Computed values

r2SCAN predicts that PdHf (P4/nmm) (+1.5% biaxial strain in the (110) plane) has an a-axis lattice constant of 3.410 angstrom, a lattice parameter c of 6.372 angstrom, a crystallographic density Dx of 12.77 g/cm³, an avg. NN distance rNN of 2.734 angstrom, a smallest first-neighbour distance of hafnium of 2.734 angstrom and a first-shell Hf bond distance (max.) of 3.410 angstrom.